DFT results

Pb2HfNbO6 (space group R3m, #160) was studied in r2SCAN, where its density of states within about 0.2 eV of the Fermi energy equals 0.452 states/eV per atom.
MnFe7 (space group Fm-3m, #225) was studied in vdW-DF-cx+SOC, where its calculated band-gap energy equals 0.0 eV.
Sc2Si3 (space group Imm2, #44) was studied in LDA, where its density of states within about 0.2 eV of the Fermi energy equals 0.408 states/eV per atom.
Within r2SCAN, β-Ga2Se3 (space group Cc, #9) (+3% biaxial strain in the (010) plane) is found to have a longest Se bond length in the first coordination shell of 2.508 Å and a strain component in the direction normal to (010) of -1.390 %.
Within r2SCAN+SOC, Ba2AgCu2 (space group R-3m, #166) is found to have an E_form of 0.0 eV per atom.
In4S2Te3Se (space group P1, #1) (+2% biaxial strain in the (010) plane) was studied in r2SCAN, where its V/N equals 34 A^3/atom.
Within HISS, zinc-blende CoN (at 3 GPa) is found to have a V/N of 9 A^3/atom.
Within PET-OMAD-S (machine-learned potential), SrTiPt2Ga (space group I-4m2, #119) (-1.5% biaxial strain in the (001) plane) is found to have a strain energy per atom of 3.195 meV/atom and a half-trace of the in-plane stress tensor (compression negative) of -1.754 GPa.
Within r2SCAN, Au5Si (space group P-62m) is found to have a density of states within about 0.2 eV of the Fermi energy of 0.346 states/eV per atom.
Li2TlBiO4 (space group I-42m) was studied in r2SCAN, where its electron band mass equals 0.85 m₀.
Ta2In (space group I4/mmm) (on the lattice of V2In) was studied in PBEsol, where its min. optical phonon freq. at Γ (imag. as negative) equals 184.8 cm⁻¹.
Within HSE06, Sn3PbSi2 (space group Imm2, #44) (on the lattice of Sn3GeSi2) is found to have a calculated minimum direct band gap of 0.307 eV.
Within PBEsol, MoWIrCu (space group F222, #22) is found to have a density of states within about 0.4 eV of the Fermi energy of 0.935 states/eV per atom, a max. Γ phonon freq. (computed cell) of 230.4 cm⁻¹ and a ΔE_mix vs. I4/mmm W2IrCu and I4/mmm Mo2IrCu of -5.153 meV/atom.
Within PBEsol, SrBaO4 (space group C2/m) is found to have a V/N of 15 A^3/atom.
Within PBEsol, K2AgSbO4 (space group I-4) (-2% biaxial strain in the (001) plane) is found to have a V/N of 18 A^3/atom.
Within r2SCAN, Li2HgBr4 (space group I-42m, #121) (at 1 GPa) is found to have a static dielectric constant ε0 of 7.